Relaxed structures from a DFT study of C on O's site in ZrO2 (P21/c)

They can include metastable forms and reference structures, such as a clean host or a free molecule. Learned potentials proposed many of the starting structures, and made any amorphous part.

A periodic cell (CO95Zr48, charge -2), relaxed in HSE06:
144
Lattice="-4.2917 -10.4497 -5.2508 4.2917 -10.4497 5.2508 -11.1685 5.2249 5.2802" pbc="T T T"
Zr -3.377 -10.233 -3.721
O -4.954 -9.104 -2.749
O -4.506 -11.797 -2.493
O -4.49 -6.568 -2.496
O -2.615 -14.771 -1.839
O -7.773 -9.596 -1.834
O -2.631 -9.546 -1.824
O -2.626 -4.33 -1.826
Zr -6.088 -10.663 -1.521
Zr -6.064 -5.456 -1.518
Zr -3.815 -13.28 -1.097
Zr -3.821 -8.061 -1.094
Zr -9.032 -7.973 -1.043
O -2.1 -17.393 -0.8
O -7.252 -12.184 -0.775
O -2.117 -12.155 -0.771
O -7.2 -6.977 -0.808
O -12.532 -6.885 -0.767
O -2.104 -6.942 -0.789
O -0.231 -19.627 -0.13
O -5.375 -14.411 -0.123
O -0.233 -14.398 -0.124
O -10.545 -9.253 -0.089
O -5.361 -9.192 -0.115
O -0.227 -9.177 -0.119
O -5.382 -3.963 -0.115
O -0.267 -3.957 -0.129
O -10.567 -3.841 -0.12
O -4.927 -11.727 0.146
C -10.071 -6.487 0.099
O -4.908 -6.495 0.141
O -3.046 -13.956 0.789
O -8.156 -8.785 0.801
O -3.041 -8.735 0.801
O -13.367 -3.496 0.828
O -8.19 -3.513 0.782
O -3.059 -3.509 0.801
Zr -1.335 -18.064 1.1
Zr -6.488 -12.845 1.121
Zr -1.344 -12.838 1.11
Zr -11.599 -7.569 1.083
Zr -6.502 -7.616 1.109
Zr -1.331 -7.613 1.098
Zr -11.633 -2.393 1.122
Zr -6.504 -2.394 1.112
Zr -1.342 -2.394 1.103
Zr -4.247 -15.461 1.524
Zr 0.908 -15.451 1.526
Zr -9.395 -10.222 1.537
Zr -4.246 -10.227 1.536
Zr 0.903 -10.226 1.527
Zr -9.435 -5.033 1.502
Zr -4.252 -5.007 1.538
Zr 0.918 -4.993 1.509
Zr -4.244 0.236 1.564
O -2.516 -16.558 1.821
O -2.536 -11.346 1.85
O -2.53 -6.119 1.833
O -7.694 -0.906 1.849
O -2.538 -0.905 1.828
O -7.691 -11.372 1.866
O -12.874 -6.123 1.895
O -7.653 -6.116 1.859
O -5.787 -14.326 2.508
O -0.653 -14.326 2.505
O -10.941 -9.113 2.539
O -5.803 -9.106 2.515
O -0.66 -9.107 2.507
O -10.987 -3.878 2.534
O -5.807 -3.881 2.52
O -0.655 -3.885 2.503
O -5.836 1.347 2.518
O -5.33 -17.015 2.654
O -0.204 -6.579 2.74
O -10.512 -11.8 2.775
O -5.354 -11.786 2.769
O -0.211 -11.79 2.767
O -10.531 -6.558 2.833
O -5.337 -6.567 2.771
O -10.509 -1.347 2.77
O -5.362 -1.349 2.772
O -8.655 -14.759 3.44
O -3.462 -14.774 3.409
O 1.666 -9.56 3.424
O -8.618 -9.539 3.432
O -3.475 -9.546 3.425
O -3.474 -4.331 3.425
O -8.63 0.896 3.422
O -8.625 -4.326 3.481
Zr -12.068 -10.664 3.745
Zr -6.924 -10.672 3.748
Zr -1.768 -10.669 3.746
Zr -6.933 -5.447 3.743
Zr -1.762 -5.45 3.721
Zr -12.078 -0.224 3.749
Zr -6.915 -0.225 3.749
Zr -6.873 -15.924 3.781
Zr -12.083 -5.448 3.755
Zr -9.822 -13.293 4.174
Zr -4.674 -13.294 4.165
Zr 0.47 -13.284 4.162
Zr -9.838 -8.06 4.168
Zr -4.679 -8.055 4.163
Zr 0.478 -8.056 4.152
Zr -9.823 -2.848 4.167
Zr -4.678 -2.843 4.174
Zr -9.828 2.385 4.183
O -2.965 -12.154 4.471
O 2.176 -12.169 4.456
O -8.138 -12.134 4.498
O -8.123 -6.943 4.486
O -2.965 -6.936 4.464
O -8.118 -1.714 4.488
O -6.248 -9.165 5.141
O -1.084 -9.177 5.136
O -6.235 -3.962 5.153
O -0.624 -6.492 5.341
O -10.952 -11.705 5.407
O -5.786 -11.688 5.392
O -0.64 -11.72 5.393
O -10.954 -6.493 5.427
O -5.79 -6.499 5.398
O -10.94 -1.265 5.395
O -5.773 -1.304 5.403
O -10.971 3.96 5.41
O -3.908 -8.745 6.043
O 1.242 -8.725 6.047
O -9.085 1.675 6.03
O -9.069 -8.735 6.07
O -9.075 -3.501 6.083
O -3.895 -3.533 6.055
Zr -7.356 -7.613 6.373
Zr -2.195 -7.61 6.357
Zr -7.35 -2.396 6.378
Zr -5.104 -10.22 6.793
Zr -5.093 -5.012 6.82
O -8.555 -11.338 7.117
O -3.419 -6.162 7.11
O -8.566 -6.124 7.11
O -8.547 -0.901 7.115
O -6.679 -9.114 7.767
O -6.693 -3.888 7.774
O -6.25 -6.571 8.018
Zr -7.788 -5.449 9.006

A periodic cell (CO95Zr48), relaxed in HSE06:
144
Lattice="-4.2917 -10.4497 -5.2508 4.2917 -10.4497 5.2508 -11.1685 5.2249 5.2802" pbc="T T T"
Zr -3.464 -10.266 -3.787
O -4.976 -9.127 -2.776
O -4.501 -6.582 -2.507
O -4.504 -11.809 -2.416
O -2.644 -9.552 -1.854
O -2.591 -14.77 -1.83
O -7.781 -9.549 -1.82
O -2.604 -4.268 -1.84
Zr -6.067 -10.66 -1.495
Zr -6.094 -5.488 -1.534
Zr -3.798 -13.304 -1.053
Zr -8.989 -8.064 -1.078
Zr -3.81 -8.071 -1.113
O -2.107 -17.385 -0.798
O -2.11 -12.159 -0.766
O -7.252 -12.15 -0.766
O -7.271 -6.954 -0.778
O -12.458 -6.93 -0.78
O -2.118 -6.93 -0.775
O -1.281 -1.837 -0.748
O -0.206 -19.479 -0.175
O -5.409 -3.969 -0.151
O -5.379 -14.415 -0.084
O -0.228 -14.377 -0.121
O -10.544 -9.177 -0.103
O -5.377 -9.175 -0.12
O -0.238 -9.198 -0.124
O -0.214 -4.092 -0.063
O -10.538 -3.958 -0.094
C -0.096 -1.3 0.022
O -10.104 -6.498 0.143
O -4.935 -6.491 0.122
O -4.929 -11.717 0.173
O -3.089 -3.485 0.717
O -3.042 -13.965 0.821
O -8.198 -8.74 0.803
O -3.048 -8.742 0.792
O -13.351 -3.525 0.8
O -8.205 -3.508 0.817
Zr -1.326 -18.054 1.086
Zr -6.49 -12.83 1.132
Zr -1.331 -12.84 1.101
Zr -11.693 -7.617 1.107
Zr -6.489 -7.616 1.109
Zr -1.336 -7.631 1.113
Zr -11.657 -2.395 1.141
Zr -6.506 -2.378 1.12
Zr -1.347 -2.459 1.297
Zr 0.927 -15.437 1.516
Zr -9.399 -10.217 1.55
Zr -4.234 -10.229 1.544
Zr 0.903 -10.243 1.518
Zr -9.413 -5.009 1.546
Zr -4.235 -5.011 1.525
Zr 0.927 -5.031 1.525
Zr -4.241 0.221 1.549
Zr -4.266 -15.455 1.555
O -2.55 -16.575 1.838
O -7.696 -6.129 1.842
O -2.527 -6.117 1.842
O -7.692 -0.889 1.839
O -7.692 -11.35 1.872
O -2.513 -11.342 1.852
O -12.901 -6.139 1.854
O -2.58 -0.934 1.87
O -0.671 -14.352 2.515
O -5.815 -14.318 2.535
O -10.963 -9.098 2.526
O -5.801 -9.102 2.516
O -0.653 -9.125 2.511
O -10.973 -3.884 2.533
O -5.794 -3.883 2.486
O -5.818 1.344 2.521
O -0.628 -3.935 2.581
O -5.348 -6.562 2.74
O -5.364 -17.018 2.774
O -10.496 -11.768 2.767
O -5.352 -11.781 2.788
O -0.174 -11.826 2.77
O -10.542 -6.557 2.767
O -0.21 -6.589 2.768
O -10.524 -1.345 2.791
O -5.373 -1.338 2.755
O -8.624 -14.755 3.409
O -3.493 -14.787 3.439
O -3.47 -9.556 3.436
O -8.624 -9.532 3.433
O -8.634 -4.331 3.43
O -3.446 -4.292 3.388
O -8.648 0.884 3.436
O 1.642 -9.606 3.465
Zr -1.762 -10.672 3.74
Zr -12.111 -5.442 3.735
Zr -6.92 -5.442 3.723
Zr -6.948 -0.201 3.739
Zr -6.947 -15.905 3.755
Zr -12.06 -10.659 3.756
Zr -6.909 -10.652 3.754
Zr -1.762 -5.46 3.751
Zr -12.074 -0.237 3.778
Zr 0.367 -13.37 4.143
Zr -4.667 -2.82 4.146
Zr -4.685 -13.283 4.181
Zr -9.774 -13.237 4.167
Zr -4.676 -8.055 4.163
Zr 0.479 -8.063 4.172
Zr -9.831 -8.043 4.167
Zr -9.841 -2.848 4.184
Zr -9.946 2.416 4.176
O -2.95 -12.173 4.473
O -8.105 -12.128 4.51
O -8.124 -6.919 4.482
O -2.97 -6.94 4.47
O -8.123 -1.724 4.471
O -1.091 -9.19 5.146
O -6.222 -3.95 5.108
O -6.239 -9.168 5.151
O -5.778 -6.488 5.342
O -10.933 -11.662 5.397
O -5.786 -11.718 5.414
O -0.597 -11.738 5.37
O -10.943 -6.493 5.406
O -0.637 -6.505 5.393
O -10.928 -1.343 5.424
O -5.783 -1.259 5.383
O -3.89 -3.503 6.025
O -9.056 -8.733 6.054
O -3.915 -8.726 6.058
O 1.245 -8.732 6.057
O -9.051 -3.53 6.078
O -9.074 1.696 6.058
Zr -7.342 -2.366 6.338
Zr -7.349 -7.591 6.371
Zr -2.2 -7.625 6.369
Zr -5.067 -5.012 6.745
Zr -5.113 -10.213 6.814
O -8.566 -11.353 7.129
O -8.572 -6.134 7.121
O -3.365 -6.102 7.081
O -8.532 -0.905 7.109
O -6.618 -3.835 7.714
O -6.696 -9.096 7.786
O -6.162 -6.527 7.915
Zr -7.673 -5.242 8.887

A periodic cell (CO95Zr48, charge +4), relaxed in HSE06:
144
Lattice="-4.2917 -10.4497 -5.2508 4.2917 -10.4497 5.2508 -11.1685 5.2249 5.2802" pbc="T T T"
Zr -3.396 -10.233 -3.72
O -4.97 -9.12 -2.729
O -4.536 -11.805 -2.516
O -4.501 -6.587 -2.487
O -2.596 -14.748 -1.865
O -7.825 -9.567 -1.837
O -2.632 -9.547 -1.825
O -2.627 -4.38 -1.808
Zr -6.096 -10.674 -1.549
Zr -6.058 -5.455 -1.536
Zr -3.811 -13.296 -1.112
Zr -3.833 -8.081 -1.078
Zr -8.942 -8.016 -1.071
O -2.094 -17.358 -0.766
O -7.281 -12.18 -0.801
O -12.401 -6.98 -0.802
O -2.119 -6.974 -0.765
O -7.241 -6.926 -0.757
O -2.148 -12.101 -0.726
O -0.244 -19.628 -0.111
O -5.38 -14.399 -0.116
O -0.242 -14.385 -0.123
O -10.499 -9.162 -0.073
O -5.393 -9.204 -0.096
O -0.203 -9.162 -0.139
O -10.529 -3.968 -0.117
O -5.401 -3.965 -0.1
O -0.233 -3.961 -0.109
O -4.95 -11.726 0.103
O -10.087 -6.494 0.142
O -4.909 -6.511 0.15
O -3.043 -13.964 0.778
O -8.161 -8.719 0.822
O -13.368 -3.514 0.815
O -3.078 -3.51 0.813
O -8.179 -3.432 0.764
O -3.043 -8.813 0.904
Zr -1.326 -18.063 1.122
Zr -6.519 -12.869 1.093
Zr -1.331 -12.866 1.076
Zr -11.653 -7.601 1.133
Zr -6.463 -7.616 1.132
Zr -1.331 -7.627 1.078
Zr -6.389 -2.598 1.116
Zr -11.683 -2.394 1.121
Zr -1.337 -2.404 1.107
Zr 0.987 -10.199 1.446
Zr -4.25 -15.45 1.524
Zr 0.907 -15.463 1.521
Zr -4.283 -10.347 1.458
Zr -9.407 -5.012 1.546
Zr 0.915 -5.008 1.516
Zr -4.263 0.242 1.529
Zr -9.366 -10.209 1.571
Zr -4.193 -5.064 1.56
O -7.639 -11.307 1.839
O -7.676 -6.094 1.831
O -2.504 -6.125 1.836
O -2.601 -0.918 1.826
O -2.551 -16.569 1.868
O -12.861 -6.138 1.876
O -2.55 -11.379 2.041
O -5.83 -14.358 2.514
O -0.65 -14.336 2.515
O -10.945 -9.081 2.536
O -0.643 -9.133 2.483
O -10.961 -3.856 2.511
O -5.772 -3.904 2.529
O -0.668 -3.911 2.515
O -5.862 1.335 2.51
O -5.552 -9.14 2.612
O -5.344 -11.843 2.737
O -0.089 -11.82 2.69
O -0.188 -6.593 2.739
O -10.488 -1.301 2.742
O -5.567 -1.34 2.69
O -5.354 -17.024 2.763
O -10.49 -11.768 2.768
O -5.386 -6.567 2.784
O -10.502 -6.533 2.76
O -8.65 -14.791 3.44
O -3.439 -14.668 3.421
O 1.644 -9.557 3.412
O -8.6 -9.526 3.445
O -8.625 -4.296 3.394
O -8.632 0.802 3.364
O -3.496 -4.399 3.484
Zr -1.425 -10.622 3.609
Zr -6.949 -15.917 3.723
Zr -12.06 -10.654 3.738
Zr -6.936 -10.686 3.739
Zr -1.747 -5.461 3.734
Zr -6.959 -5.432 3.741
Zr -12.08 -5.426 3.753
Zr -12.088 -0.243 3.782
Zr -6.873 -0.12 3.85
Zr -4.786 -13.349 4.13
Zr 0.535 -13.328 4.146
Zr -9.811 -2.793 4.142
Zr -9.846 -13.277 4.174
Zr -9.841 -8.038 4.172
Zr 0.531 -8.008 4.178
Zr -4.683 -2.84 4.179
Zr -9.832 2.39 4.181
O -3.582 -10.221 4.252
Zr -4.761 -7.94 4.293
O -2.918 -7.139 4.371
O -8.067 -1.698 4.376
O -8.119 -12.179 4.46
O 2.191 -12.176 4.452
O -8.138 -6.914 4.49
C -3.475 -11.29 4.956
O -1.045 -9.193 5.124
O -6.246 -3.951 5.145
O -6.323 -9.163 5.183
O -0.744 -11.78 5.266
O -10.935 -11.711 5.405
O -5.826 -11.7 5.369
O -10.947 -6.48 5.377
O -5.801 -6.486 5.375
O -0.664 -6.48 5.377
O -10.937 -1.272 5.38
O -5.761 -1.242 5.392
O -10.937 3.942 5.397
O -9.031 -3.472 6.021
O -9.038 1.685 6.022
O -9.099 -8.703 6.093
O 1.24 -8.719 6.073
O -3.951 -3.468 6.069
O -4.078 -8.538 6.208
O -3.382 -11.174 6.25
Zr -7.409 -7.588 6.39
Zr -2.232 -7.625 6.378
Zr -7.326 -2.37 6.36
Zr -5.298 -10.129 6.797
Zr -5.125 -4.989 6.819
O -3.362 -6.053 7.04
O -8.541 -11.341 7.119
O -8.519 -6.061 7.093
O -8.534 -0.896 7.095
O -6.737 -9.072 7.817
O -6.685 -3.852 7.785
O -6.222 -6.553 8.021
Zr -7.782 -5.429 9.02

A periodic cell (CO95Zr48, charge +5, net moment 1 μB), relaxed in HSE06:
144
Lattice="-4.2917 -10.4497 -5.2508 4.2917 -10.4497 5.2508 -11.1685 5.2249 5.2802" pbc="T T T"
Zr -3.395 -10.245 -3.714
O -4.958 -9.128 -2.727
O -4.516 -11.819 -2.507
O -4.501 -6.583 -2.488
O -2.575 -14.732 -1.872
O -7.798 -9.565 -1.84
O -2.613 -9.53 -1.839
O -2.642 -4.388 -1.807
Zr -6.084 -10.687 -1.542
Zr -6.052 -5.436 -1.535
Zr -3.797 -13.298 -1.11
Zr -3.833 -8.083 -1.082
Zr -8.944 -8.044 -1.079
O -7.277 -12.183 -0.775
O -7.258 -6.906 -0.75
O -2.087 -17.336 -0.744
O -2.157 -12.075 -0.696
O -2.139 -6.966 -0.736
O -12.432 -6.929 -0.74
O -0.237 -19.629 -0.117
O -5.361 -14.403 -0.106
O -0.24 -14.376 -0.125
O -10.505 -9.181 -0.123
O -5.404 -9.201 -0.097
O -0.208 -9.167 -0.132
O -10.513 -3.969 -0.12
O -5.389 -3.952 -0.094
O -0.226 -3.967 -0.088
O -4.95 -11.741 0.096
O -10.085 -6.5 0.131
O -4.92 -6.503 0.144
O -8.15 -3.412 0.745
O -3.027 -13.942 0.784
O -8.161 -8.734 0.801
O -13.358 -3.552 0.783
O -3.042 -3.549 0.811
O -3.052 -8.813 0.877
Zr -1.315 -18.061 1.126
Zr -6.515 -12.877 1.106
Zr -1.322 -12.843 1.092
Zr -1.334 -7.654 1.104
Zr -11.651 -7.608 1.129
Zr -6.493 -7.597 1.087
Zr -11.717 -2.421 1.12
Zr -1.318 -2.417 1.116
Zr -6.356 -2.593 1.166
Zr -4.268 -10.357 1.412
Zr 0.902 -15.468 1.517
Zr -4.215 -15.406 1.547
Zr 0.965 -10.2 1.463
Zr -4.176 -5.061 1.549
Zr -9.407 -4.996 1.528
Zr 0.924 -5.021 1.526
Zr -4.207 0.224 1.527
Zr -9.372 -10.226 1.551
O -7.687 -0.819 1.592
O -7.689 -6.086 1.831
O -2.564 -0.933 1.842
O -2.549 -16.562 1.882
O -7.645 -11.321 1.857
O -12.872 -6.173 1.907
O -2.535 -6.181 1.889
O -2.551 -11.313 2.061
O -5.825 -14.363 2.527
O -0.648 -14.331 2.514
O -0.656 -9.15 2.495
O -10.922 -9.094 2.526
O -10.957 -3.858 2.513
O -5.763 -3.924 2.535
O -0.669 -3.931 2.53
O -5.826 1.335 2.47
O -5.336 -17.021 2.747
O -5.348 -11.834 2.741
O -0.103 -11.819 2.732
O -5.462 -9.178 2.667
O -5.454 -1.365 2.741
O -10.485 -11.774 2.761
O -5.42 -6.579 2.767
O -0.196 -6.595 2.759
O -10.494 -6.532 2.76
O -10.526 -1.305 2.786
O -8.609 0.986 3.229
O -8.616 -14.798 3.407
O -3.426 -14.624 3.417
O -8.562 -9.504 3.43
O 1.672 -9.543 3.399
O -8.613 -4.262 3.377
O -3.486 -4.403 3.473
Zr -6.94 -15.944 3.729
Zr -12.049 -10.655 3.743
Zr -6.935 -10.69 3.748
Zr -1.437 -10.671 3.704
Zr -1.746 -5.45 3.737
Zr -6.992 -5.411 3.745
Zr -12.081 -5.436 3.753
Zr -12.132 -0.245 3.825
Zr -6.896 -0.148 3.766
Zr 0.57 -8.018 4.148
Zr -9.844 -13.292 4.159
Zr -4.783 -13.301 4.152
Zr 0.543 -13.329 4.158
Zr -9.836 -8.042 4.164
Zr -4.823 -7.873 4.212
Zr -9.83 -2.807 4.17
Zr -4.669 -2.846 4.192
Zr -9.839 2.403 4.198
O -8.118 -1.634 4.398
O -8.124 -12.181 4.457
O 2.202 -12.182 4.466
O -2.984 -7.132 4.478
O -8.131 -6.907 4.5
O -3.247 -11.471 4.597
O -0.974 -9.155 5.102
O -6.244 -3.961 5.148
O -0.647 -11.801 5.333
O -6.25 -9.113 5.252
O -10.917 -11.715 5.4
O -5.855 -11.711 5.402
O -10.941 -6.485 5.391
O -5.783 -6.508 5.394
O -0.654 -6.472 5.391
O -10.953 -1.285 5.407
O -5.774 -1.259 5.385
O -10.936 3.939 5.409
O -3.716 -9.415 5.598
C -3.153 -10.647 5.663
O -9.022 -3.496 6.008
O -9.011 1.637 5.995
O -9.09 -8.723 6.08
O 1.272 -8.724 6.069
O -3.913 -3.532 6.067
Zr -7.431 -7.594 6.407
Zr -2.071 -7.599 6.364
Zr -7.325 -2.367 6.361
Zr -5.118 -5.006 6.826
Zr -5.414 -10.244 6.882
O -8.545 -11.353 7.129
O -3.44 -6.283 7.083
O -8.541 -6.076 7.11
O -8.549 -0.931 7.127
O -6.787 -9.089 7.846
O -6.666 -3.865 7.778
O -6.233 -6.566 8.024
Zr -7.78 -5.438 9.025

A periodic cell (CO95Zr48, charge +6), relaxed in HSE06:
144
Lattice="-4.2917 -10.4497 -5.2508 4.2917 -10.4497 5.2508 -11.1685 5.2249 5.2802" pbc="T T T"
Zr -3.4 -10.245 -3.711
O -4.973 -9.132 -2.726
O -4.525 -11.818 -2.51
O -4.502 -6.591 -2.497
O -2.58 -14.738 -1.868
O -7.815 -9.575 -1.838
O -2.622 -9.532 -1.84
O -2.67 -4.407 -1.795
Zr -6.091 -10.687 -1.542
Zr -6.045 -5.443 -1.547
Zr -3.801 -13.296 -1.111
Zr -3.846 -8.091 -1.083
Zr -8.942 -8.039 -1.076
O -2.087 -17.357 -0.758
O -7.278 -12.187 -0.776
O -7.255 -6.911 -0.759
O -2.153 -12.081 -0.71
O -2.152 -6.973 -0.734
O -12.436 -6.94 -0.742
O -0.243 -19.63 -0.115
O -5.362 -14.409 -0.101
O -0.24 -14.377 -0.129
O -10.507 -9.176 -0.111
O -5.409 -9.206 -0.09
O -0.201 -9.163 -0.144
O -10.525 -3.975 -0.12
O -5.385 -3.971 -0.096
O -0.236 -3.968 -0.073
O -4.95 -11.742 0.097
O -10.088 -6.5 0.124
O -4.918 -6.511 0.139
O -8.151 -3.373 0.721
O -3.026 -13.941 0.78
O -8.165 -8.726 0.805
O -13.369 -3.536 0.792
O -3.051 -3.544 0.818
O -3.047 -8.826 0.88
Zr -1.319 -18.067 1.121
Zr -6.517 -12.877 1.103
Zr -1.31 -12.861 1.065
Zr -1.335 -7.651 1.096
Zr -11.652 -7.608 1.132
Zr -6.499 -7.592 1.081
Zr -11.727 -2.419 1.119
Zr -1.324 -2.42 1.121
Zr -6.338 -2.632 1.156
Zr -4.269 -10.357 1.413
Zr 0.994 -10.195 1.427
Zr 0.899 -15.468 1.512
Zr -4.208 -15.406 1.541
Zr -4.17 -5.074 1.548
Zr -9.415 -4.998 1.527
Zr 0.922 -5.023 1.533
O -7.648 -0.797 1.506
Zr -4.215 0.215 1.529
Zr -9.363 -10.224 1.562
O -7.687 -6.066 1.818
O -2.578 -0.934 1.838
O -2.547 -16.563 1.87
O -7.626 -11.311 1.861
O -12.872 -6.165 1.897
O -2.536 -6.189 1.894
O -2.531 -11.325 2.055
O -5.837 -14.372 2.525
O -0.657 -14.334 2.512
O -10.919 -9.09 2.531
O -0.626 -9.14 2.468
O -5.751 -3.933 2.539
O -0.676 -3.933 2.539
O -10.956 -3.848 2.507
O -5.846 1.334 2.473
O -5.332 -17.019 2.744
O -0.05 -11.837 2.687
O -5.46 -9.183 2.678
O -10.49 -6.523 2.746
O -5.488 -1.365 2.737
O -10.477 -11.769 2.762
O -5.326 -11.841 2.753
O -5.429 -6.573 2.755
O -0.2 -6.598 2.764
O -10.548 -1.297 2.807
O -8.631 0.979 3.208
O -8.623 -14.801 3.414
O -3.434 -14.632 3.412
O 1.647 -9.567 3.409
O -8.556 -9.505 3.44
O -8.612 -4.245 3.365
O -3.489 -4.415 3.48
Zr -1.357 -10.664 3.603
Zr -6.954 -15.953 3.728
Zr -12.052 -10.657 3.739
Zr -12.083 -5.431 3.744
Zr -6.998 -5.395 3.741
Zr -1.744 -5.45 3.738
Zr -6.926 -10.683 3.752
Zr -6.887 -0.132 3.796
Zr -12.162 -0.244 3.853
Zr -4.816 -13.34 4.13
Zr -9.843 -13.287 4.16
Zr 0.545 -13.334 4.16
Zr -9.836 -8.037 4.158
Zr 0.565 -8.021 4.156
Zr -4.839 -7.841 4.199
Zr -9.83 -2.799 4.169
Zr -4.668 -2.848 4.192
Zr -9.854 2.417 4.216
O -8.121 -1.613 4.388
O -8.104 -12.189 4.453
O 2.202 -12.19 4.46
O -2.993 -7.157 4.497
O -8.134 -6.898 4.489
O -3.189 -11.347 4.572
O -1.038 -9.209 5.103
O -6.25 -3.945 5.146
O -0.691 -11.802 5.311
O -6.25 -9.088 5.273
O -10.923 -11.714 5.397
O -5.827 -11.687 5.414
O -10.935 -6.479 5.366
O -5.792 -6.483 5.386
O -0.649 -6.481 5.388
O -10.963 -1.284 5.413
O -5.769 -1.248 5.385
O -10.94 3.937 5.409
C -3.403 -10.668 5.622
O -3.756 -9.445 5.586
O -9.013 -3.48 5.999
O -9.015 1.636 5.996
O -9.102 -8.704 6.086
O 1.237 -8.717 6.071
O -3.919 -3.527 6.07
Zr -7.441 -7.575 6.397
Zr -2.054 -7.581 6.382
Zr -7.315 -2.358 6.362
Zr -5.126 -5 6.829
Zr -5.51 -10.218 6.947
O -8.531 -11.328 7.121
O -3.441 -6.283 7.085
O -8.515 -6.041 7.094
O -8.544 -0.925 7.124
O -6.67 -3.856 7.782
O -6.845 -9.064 7.877
O -6.231 -6.563 8.023
Zr -7.783 -5.433 9.028

A periodic cell (CO95Zr48, charge +5, net moment 1 μB), relaxed in HSE06:
144
Lattice="-4.2917 -10.4497 -5.2508 4.2917 -10.4497 5.2508 -11.1685 5.2249 5.2802" pbc="T T T"
Zr -3.399 -10.242 -3.716
O -4.966 -9.125 -2.735
O -4.523 -11.805 -2.503
O -4.498 -6.579 -2.5
O -2.581 -14.734 -1.872
O -2.608 -9.519 -1.859
O -7.81 -9.571 -1.843
O -2.667 -4.369 -1.805
Zr -6.08 -10.679 -1.524
Zr -6.045 -5.445 -1.544
Zr -3.805 -13.286 -1.103
Zr -3.843 -8.089 -1.093
Zr -8.935 -8.041 -1.079
O -2.089 -17.349 -0.754
O -7.275 -12.168 -0.765
O -7.258 -6.909 -0.767
O -2.139 -12.092 -0.731
O -12.437 -6.934 -0.74
O -2.157 -6.949 -0.733
O -0.236 -19.629 -0.123
O -5.364 -14.405 -0.097
O -0.224 -14.385 -0.135
O -10.514 -9.176 -0.118
O -5.404 -9.188 -0.106
O -0.201 -9.166 -0.144
O -10.524 -3.973 -0.115
O -5.383 -3.957 -0.109
O -0.237 -3.961 -0.078
O -4.939 -11.735 0.13
O -10.086 -6.499 0.128
O -4.919 -6.501 0.133
O -8.147 -3.41 0.731
O -3.013 -13.963 0.763
O -3.033 -8.814 0.824
O -8.176 -8.728 0.799
O -13.365 -3.541 0.784
O -3.056 -3.529 0.803
Zr -1.316 -18.059 1.118
Zr -6.499 -12.854 1.111
Zr -1.312 -12.848 1.074
Zr -11.65 -7.606 1.13
Zr -6.489 -7.609 1.09
Zr -1.332 -7.64 1.1
Zr -6.335 -2.628 1.149
Zr -11.727 -2.421 1.128
Zr -1.332 -2.411 1.121
Zr 0.982 -10.205 1.442
Zr 0.904 -15.453 1.508
Zr -4.202 -15.397 1.542
Zr -4.24 -10.293 1.48
Zr -4.165 -5.066 1.537
Zr -9.398 -5.002 1.535
Zr 0.919 -5.015 1.537
Zr -4.215 0.215 1.516
Zr -9.37 -10.222 1.558
O -7.69 -0.85 1.577
O -7.676 -6.083 1.83
O -2.578 -0.934 1.846
O -2.544 -16.564 1.873
O -7.653 -11.33 1.871
O -12.869 -6.161 1.89
O -2.535 -6.186 1.898
O -2.548 -11.403 2.004
O -5.826 -14.356 2.53
O -0.652 -14.321 2.504
O -10.928 -9.09 2.523
O -0.61 -9.122 2.462
O -5.744 -3.937 2.529
O -0.674 -3.918 2.536
O -10.942 -3.849 2.509
O -5.846 1.328 2.467
O -5.637 -9.128 2.588
O -5.326 -17.015 2.749
O -0.1 -11.793 2.689
O -10.491 -6.527 2.748
O -5.482 -1.368 2.738
O -10.487 -11.772 2.761
O -5.341 -11.814 2.793
O -5.387 -6.573 2.751
O -0.201 -6.585 2.773
O -10.554 -1.295 2.821
O -8.634 0.982 3.217
O -8.617 -14.795 3.407
O -3.427 -14.624 3.411
O -8.58 -9.514 3.437
O 1.681 -9.538 3.391
O -8.596 -4.257 3.375
O -3.473 -4.388 3.462
Zr -1.484 -10.594 3.58
Zr -6.95 -15.948 3.73
Zr -12.055 -10.654 3.74
Zr -12.082 -5.434 3.742
Zr -6.962 -5.417 3.742
Zr -6.942 -10.683 3.755
Zr -1.749 -5.452 3.753
Zr -6.886 -0.138 3.795
Zr -12.173 -0.231 3.854
Zr -4.811 -13.336 4.142
Zr 0.522 -13.288 4.143
Zr 0.565 -8.025 4.15
Zr -4.788 -7.931 4.125
Zr -9.841 -13.29 4.152
Zr -9.836 -8.039 4.159
Zr -9.823 -2.812 4.173
Zr -4.655 -2.848 4.192
Zr -9.852 2.42 4.214
O -8.123 -1.616 4.397
O -8.115 -12.185 4.465
O 2.192 -12.165 4.462
O -2.985 -7.105 4.534
O -8.127 -6.898 4.485
O -3.189 -11.484 4.661
O -1.042 -9.173 5.101
O -6.235 -3.953 5.14
O -6.223 -9.106 5.245
O -0.712 -11.772 5.312
O -10.921 -11.715 5.398
O -5.841 -11.699 5.436
O -10.929 -6.482 5.366
O -5.758 -6.511 5.371
O -0.627 -6.47 5.398
O -10.966 -1.281 5.421
O -5.773 -1.25 5.384
O -10.941 3.939 5.407
O -3.748 -9.525 5.61
C -3.422 -10.751 5.673
O -9.012 -3.49 6
O -9.017 1.641 5.995
O -9.078 -8.711 6.071
O 1.248 -8.726 6.06
O -3.898 -3.534 6.058
Zr -7.413 -7.564 6.374
Zr -2.041 -7.57 6.378
Zr -7.32 -2.364 6.362
Zr -5.107 -5.011 6.808
Zr -5.514 -10.221 6.954
O -8.535 -11.328 7.128
O -3.43 -6.276 7.104
O -8.521 -6.062 7.095
O -8.548 -0.927 7.123
O -6.659 -3.863 7.768
O -6.842 -9.054 7.865
O -6.222 -6.559 8.016
Zr -7.777 -5.43 9.016
